Compound; Method; Remark; Rate per path of descending the step by a hop (25 °C) [s⁻¹]; Rate per path of descending the step by a hop (100 °C) [s⁻¹]; Rate per path of descending the step by a hop (250 °C) [s⁻¹]; Rate per path of descending the step by a hop (400 °C) [s⁻¹]
isolated Sb adatom on Ag(111) at an A step (square microfacet); transition-state theory on RPBE with r2SCAN+rVV10's prefactor; the same calculation in r2SCAN+rVV10 missed its lab check on barriers; 98; 11000; 2.3e+06; 4.5e+07
single chromium adatom at a close-packed step of Al(100); transition-state theory on PBEsol with r2SCAN+rVV10's prefactor; the same calculation in r2SCAN+rVV10 missed its lab check on barriers; 9.1e-06; 0.034; 400; 72000